Simulation summary

* 4H-Ge (P63/mmc), (0001) surface, 13.3 Å film, hydrogen-capped: DFT (PBE) (remark: doubtful: the gap is so narrow that the bands may be crossed or inverted) computed band gap 0.13 eV
* indium aluminum oxide InAl3O6 (R3): HSE06 hybrid DFT computed band gap 5.24 eV